Formula	Space group	System	Theory	Remark	Result
hydroxylated α-cristobalite SiO₂(101) (single silanols, 4.9 OH/nm²)	-	reaction La-O-H* + AlMe3 → La-O-AlMe2* + CH4 (next cycle's ligand exchange; following O-H* + LaCp3 → O-La(C5H5)2* + CpH and then O-La(C5H5)2* + H2O → O-La(C5H5)(OH)* + CpH and then O-La(C5H5)(OH)* + H2O → O-La(OH)2* + CpH; the grafted La is bonded to two O and two OH of the surface), calculated in a cell of 1.63 square nanometers	r2SCAN+rVV10	the starting surface has a lower form	top of the slab's occupied states referenced to vacuum after the step once any gaseous product has left -6.36 eV; position of the reacted slab's lowest empty electronic state relative to E_vac after release of any product gas -1.32 eV; Δμ⊥ per cell after the step vs. the surface before it (positive outward, any gas product removed) 0.06 e Å
clean monoclinic HfO₂(001) surface	-	F atom (bonded to N; one of 2 alike) of intact adsorbed NF3, θ = 0.95 nm⁻²	PBEsol ΔSCF on r2SCAN+rVV10 geometries	its lab check passed, but had no case like this; the surface is metastable, as it has a lower form; at best metastable, as a reacted form is lower; less sure, as electrons probably drifted into a level that the hole pulls down	BE(F 1s) relative to E_vac of the surface prior to adsorption (single-line experimental calibration) 694.34 eV
amorphous multicomponent oxide with In, Ga and Zn cations in a mole ratio of 3:2:1	-	O atom (bonded to 3 In at 2.07 to 2.18 Å), non-defective cell, melt-quench realization 6	LAK on r2SCAN geometries	such values missed their lab check; a learned potential made the glass	¹⁷O QCC (C_Q) 4.84 MHz
Hf(NMe2)4 adsorbed on GaAs(100)-(2×2), ending in As dimers with one H each	-	coverage 0.78 per nm², intact	r2SCAN+rVV10	-	substrate deformation energy E_def,sub 0.02 eV; distortion energy of the adsorbate, E_dist,ads 0.38 eV; adsorbate-surface interaction energy relative to the deformed fragments -1.28 eV; ΔEc,nl on adsorption (nonlocal dispersion term) -0.72 eV
cubic ordered In₀.₇₅Al₀.₂₅As	P4̄3m, No. 215	potassium-for-aluminum substitution, atomically ordered alloy	r2SCAN+rVV10 with HSE06 band edges	-	lowest stable charge state -2 e
hexagonal B2 Zr1	P6/mmm, No. 191	Cl trapped at a vacancy of Zr	PBEsol on rescaled r2SCAN geometries	not checked against measurements	base-10 logarithm of the number of vacancies per host atom needed to bind half of the chlorine atoms at 100 °C -103.8; base-10 logarithm of the number of vacancies per host atom needed to bind half of the chlorine atoms at 400 °C -58.2; base-10 logarithm of the number of vacancies per host atom needed to bind half of the chlorine atoms at 800 °C -37.1
wurtzite AlN alloyed with Mg and Mo at 6.25% and 2.08% of the cation sites, respectively	-	zero external stress, single Al₄₄Mg₃MoN₄₈ SQS cell, concerted ferroelectric switching via layered hexagonal geometry	PBEsol	not checked against measurements	polarization switching barrier 149.7 meV per formula unit; energy difference between the reversed and initial states at fixed dopant positions -4.9 meV per formula unit; Ps along c (ΔP/2) 130.7 μC cm⁻²
rutile GeO2	P42/mnm	Au on Ge's site, net spin 1 μB at charge 0 and 2 μB at charge -1	DD-r2SCAN	such barriers missed their lab check, and real ones can be far lower	ΔEb for electron capture, q = 0 (classical, from potential energy curves along the configuration coordinate) 0.08 eV; non-radiative electron-capture barrier by Marcus theory, starting from charge state 0 0.10 eV; non-radiative hole-capture barrier by Marcus theory, starting from charge state -1 0.69 eV
In-Zn-O in the amorphous phase (In:Zn at. ratio 1:1)	-	O atom (bonded to 4 Zn; 3.35 Å from the defect) at an O vacancy (charge 0; the missing O was bonded to 1 In and 2 Zn; nearest metals Zn at 1.4 Å, Zn at 1.7 Å, In at 1.9 Å, Zn at 3.4 Å and Zn at 3.5 Å)	r²SCAN	such values missed their lab check; a learned potential made the glass	¹⁷O QCC (C_Q) 2.99 MHz; quadrupole asymmetry parameter η 0.80
pristine Ir(111)	-	ordered monolayer of the phosphonic acid C18H39O3P (R-PO(OH)2 → RPO3* + H2, R = octadecyl)	rev-vdW-DF2	this kind of calculation missed its lab check	SAM packing density with the lowest energy per adsorbate (3.93 vs 4.49 vs 5.24) 4.49 molecules/nm²
AlH3(N(CH3)3) adsorbed on Rh(111) precovered with 2.5 Me-amd per nm²	-	1.57 nm² cell, Me-amd: N,N'-dimethylacetamidinate	rev-vdW-DF2	it may split as it lands	d(Al_ads–Rh_surf), shortest 2.39 Å; d(H_ads–Rh_surf), shortest 1.64 Å; intramolecular Al–N bond length of the adsorbed species 2.04 Å; longest intra-adsorbate C-N bond length 1.49 Å; longest intra-adsorbate Al-H bond length 1.84 Å
cubic ordered Ga₀.₇₅Al₀.₂₅P	P4̄3m, No. 215	copper-for-aluminum substitution, atomically ordered alloy	HSE06	less sure for a partly filled d or f shell; this method missed its lab check	trap level Et − Ev (1−/0) 0.49 eV; trap depth Ec − Et (1−/0) 1.79 eV; trap level Et − Ev (2−/1−) 1.01 eV; trap depth Ec − Et (2−/1−) 1.28 eV
single Cr adatom on free-standing pristine monolayer 1H-MoS₂ under 4% biaxial tensile strain	-	adsorption minimum, periodically repeated 81-atom sheet	r2SCAN+rVV10	the spin state depends on the k-mesh	HOMO level, with the atom-side vacuum level as zero -4.72 eV; E_LUMO vs. vacuum level on the side with the atom -4.60 eV
surface reaction Si₂H₆* → SiH₃SiH₂* + H* over CoSi(100) (Co/Si termination) at an iPr-amd coverage of 1.3 per nm²	-	1.56 nm² cell, iPr-amd: N,N'-diisopropylacetamidinate	harmonic transition-state theory on r2SCAN+rVV10//rev-vdW-DF2	the same calculation in rev-vdW-DF2 missed its lab check on clean surfaces' barriers; it may split as it lands; the slab's lower magnetic state isn't used	200 °C forward rate constant, log10(k/s⁻¹) 9.0; 300 °C forward rate constant, log10(k/s⁻¹) 9.7; 400 °C forward rate constant, log10(k/s⁻¹) 10.2
Ta solute atom at a CSL interface of Mo(110) and Ti(0001)	-	solute coverage 1 atom per 1.05 nm², 15:14 coincidence cell, 0.4° rotation, Ti strained 1.4% and -0.6%	r²SCAN	not checked against measurements; an idealized interface, with no sites tried inside the Ti; the partner has distorted; the host has moments that may be an artifact	free-surface segregation energy E_seg (substitutional site in bulk Mo → Ti fracture surface, negative if bound) 2.61 eV
diffusion of the interstitial H along the (103)[010] symmetric tilt grain boundary in C11b WSi2	-	-	r²SCAN	not checked against measurements	point-defect segregation energy from bulk WSi₂ (negative if exothermic) -0.07 eV
Ni3Al	Pm-3m	interstitial Br, most stable site, Br next to 6 Ni, host Ni displaced off the lattice sites	r²SCAN	run without spin, though r2SCAN would give the crystal moments	shortest Br-Ni interatomic distance 2.08 Å; off-centre distance of bromine from the closest ideal nickel site (vacated) 1.13 Å
the reaction Ru(acac)2(CO)2* → Ru(CH3C(O)CHC(CH2)O)(acac)(CO)2* + H* on Ru(10-15) precovered with 4.1 CH3 per nm²	-	1.69 nm² cell, acac: acetylacetonate	RPBE//rev-vdW-DF2	the reactant is unbound in this method, so this means little	transition-state energy relative to the adsorbed reactant 1.48 eV
tetragonal Al3 Ru2	I4/mmm, No. 139	potassium diffusing by the vacancy mechanism, replacing ruthenium, with a ruthenium-site vacancy as its partner	RPBE on r2SCAN geometries	not checked against measurements; may not be converged with the cell's size	Eb(solute–vacancy), with Eb > 0 for attraction 1.92 eV
one O atom adsorbed on bare NiSi(010) (Pnma, b < a and b < c)	-	-	RPBE	not checked against measurements; probably depends on the cell's size; the thin slab distorts; the surface is metastable, as it has a lower form	energy change on adsorbing an isolated atom on the surface (negative if bound) -5.964 eV
lone Sb adatom at a step of Ta(110) whose edge runs along a close-packed row	-	-	transition-state theory on r2SCAN+rVV10 with PBEsol's prefactor	this method missed its lab check on barriers; the program warned about an electronic state; the slab's magnetism may be an artefact	terrace hopping rate per path at 25 °C 540000 s⁻¹; terrace hopping rate per path at 100 °C 1.1e+07 s⁻¹; terrace hopping rate per path at 250 °C 3.4e+08 s⁻¹; terrace hopping rate per path at 400 °C 2.3e+09 s⁻¹
amorphous multicomponent oxide with In, Ga and Zn cations in a mole ratio of 1:3:6	-	O atom (neighbours Ga at 1.84 Å (which has 3 O), Zn at 1.94 Å (4 O), In at 2.08 Å (5 O); 2.92 Å from the defect) at an O vacancy holding one H (charge 0; as H on metal; the missing O was bonded to 2 Ga and 1 Zn; nearest metals Ga at 1.7 Å, Zn at 2.0 Å, Ga at 2.3 Å, Zn at 3.2 Å and Ga at 3.3 Å)	r²SCAN	a learned potential made the glass; this form is never the stable one in HSE06	local s spin magnetization inside the PAW sphere 0.004 electrons; on-site p spin magnetisation within the PAW radius 0.088 electrons
the aqueous cleavage of the Si-N bond of Si(NHSiH3)2F-NHSiH3 (a cluster model of silicon nitride) by HF with H3PO4	-	3 further explicit waters, etchant at 1 mol/L, its parts already together, associative path	LC-ωPBE-D3(BJ)/SMD//B3LYP-D4	this method missed its lab check; in ωB97M-V/SMD it lies below a neighboring minimum, so is no barrier from that side	fourth transition-state free energy with respect to infinitely separated reactants (2 hydrogen transfers, 25 °C) -19.8 kJ/mol
bare rutile SnO2(110)	-	etch step *OH + *OH → *O + H2O(g) (H2O forming from OH and a neighbouring OH; once the site has reacted with 2 HF), 1.29 nm² cell	r2SCAN+rVV10	sensitive to the slab's thickness	change in outward dipole moment per cell from the initial surface to the transition state -0.19 e Å; top of the slab's occupied states relative to vacuum at the end of the step, with any evolved gas removed -8.31 eV; bottom of the slab's unoccupied states relative to vacuum at the end of the step, with any evolved gas removed -7.00 eV; change in supercell dipole along the outward surface normal, from the pre-reaction surface to the post-reaction surface free of gaseous products -0.35 e Å